First-principles data

scalar-relativistic CCSD(T) predicts that the Si–K pair (neutral atoms, isolated) (lowest electronic state found, classical scattering, repulsive part of the potential, vs. center-of-mass energy) (remark: not checked against measurements) has a momentum-transfer cross section (at 100 eV) of 3.41 Å², a momentum-transfer cross section (at 300 eV) of 1.83 Å², a momentum-transfer cross section (at 1000 eV) of 0.781 Å² and a momentum-transfer cross section (at 3000 eV) of 0.334 Å².
DD-PBE0 on r²SCAN+rVV10 geometries predicts that Ti-site-substituted SrTiO$_3$ in the perovskite structure (1 Hf per 4 f.u.) ((001) layer biaxially strained by -3%, P4 space group) (remark: not checked against measurements; for one orientation of the dopants) has a calculated band gap of 3.86 eV.
harmonic transition-state theory on optB88-vdW//rev-vdW-DF2 gives the bond scission of adsorbed CH$_3$CH(CH$_3$)O that gives CH$_3$C(CH$_3$)O* and H* on nickel (111) (remark: the same calculation in rev-vdW-DF2 missed its lab check on barriers) a log10 of the forward rate constant in s⁻¹ (200 °C) of 4.7, a log10 of the forward rate constant in s⁻¹ (300 °C) of 6.2, a log10 of the forward rate constant in s⁻¹ (400 °C) of 7.2 and a log10 of the backward rate constant in s⁻¹ (300 °C, per site at unit coverages) of 8.0.
r²SCAN+rVV10 predicts that P42/nmc tetragonal Hf$_{0.5}$Zr$_{0.5}$O$_2$, Sc on 12.5% of cation sites, compensating O vacancies on 3.12% of O sites (epitaxially strained to the (111) plane of the polar phase at +2% biaxial strain, in its own lowest-energy orientation, single Hf$_{14}$Zr$_{14}$Sc$_4$O$_{62}$ SQS) (remark: not checked against measurements; the tetragonal cell is distorted, and is tetragonal only on average) has a mean optical permittivity of 4.80.
HSE06 on r²SCAN geometries predicts that an O atom (bonded to 4 In; 3.25 Å from the defect) at interstitial H (charge -1; as a hydroxyl; nearest metals Ga at 2.3 Å, In at 2.7 Å, Ga at 2.9 Å, In at 2.9 Å and Ga at 2.9 Å) in In-Ga-Zn oxide (amorphous, 2:2:1 metal atomic ratio) (remark: such values missed their lab check; a learned potential made the glass; metals trap two of the electrons, and in HSE06 such forms are almost never as stable as charge +1) has a quadrupole coupling C_Q of ¹⁷O of 3.60 MHz.
r²SCAN on r²SCAN+rVV10 geometries gives a surface Mo atom (bonded to O and 10 Mo, and to As of the adsorbate; 1.1 Å below the adsorbate-free surface's top heavy atom) beside intact adsorbed AsH3 on Mo(110), with half a layer of O in threefold hollows (2×1) (coverage 0.89 per nm²) (remark: at best metastable, as a reacted form is lower) a Bader charge of Mo (ground state) of 0.39 e and a Bader charge of Mo (with the core hole, counting its charge) of -0.06 e.
B2GP-PLYP-D3(BJ)//ωB97X-D3(BJ) gives gaseous NF2Cl (name: chlorodifluoroamine) a vertical ionization energy of 12.11 eV.
r²SCAN+rVV10//rev-vdW-DF2 gives the reaction dmpd* + O* → CH3C(CH2)CHC(CH2)CH2* + OH* on Ru(10-15) (dmpd: 2,4-dimethylpentadienyl) (remark: not checked against measurements) a reaction energy (each species adsorbed separately) of 0.27 eV.
LAK on r²SCAN geometries gives an O atom (bonded to 1 Ga and 2 Zn; 2.81 Å from the defect) at an O vacancy holding one H (charge +1; as H on metal; the missing O was bonded to 1 In, 1 Ga and 2 Zn; nearest metals Ga at 1.9 Å, Zn at 2.3 Å, Zn at 2.4 Å, In at 2.5 Å and Zn at 3.2 Å) in amorphous form of InGaZnO$_4$ (remark: such values missed their lab check; a learned potential made the glass; the sign means little, as η is near 1) a quadrupole coupling C_Q of ¹⁷O of -4.39 MHz.
ωB97M-V//ωB97X-D3(BJ) predicts that electron-impact ion-pair formation from gas-phase ZnH(SH) giving Zn(SH)⁺ and H⁻ (remark: not checked against measurements) has a thermochemical threshold energy at 0 K of 10.72 eV.
HISS predicts that Be$_{\mathrm{Hf}}$ in monoclinic hafnium oxide (N↑ − N↓ equivalent to 1 μB at q = -1 and 0 μB at q = -2) (remark: it has rearranged away from the named sites; one charge is never the lowest (negative U); this method missed its lab check) has a transition level above valence band (-1/-2) of 1.47 eV and a transition level below conduction band (-1/-2) of 5.11 eV.
rev-vdW-DF2 gives a parallel bilayer of MoSe2 in AbA AbA stacking (at -4% biaxial strain, sites lettered from the bottom, anions in capitals) (remark: not checked against measurements; sensitive to the choice of valence shells) an energy relative to AbA BcB stacking of 64.24 meV per unit cell and an interlayer spacing between the facing atomic planes of 3.788 Å.